[HSE06] NaPaSe₂S (space group No. 63): calculated Eg^dir = 2.31 eV, calculated band gap with SOC = 2.05 eV, calculated direct band gap with SOC = 2.12 eV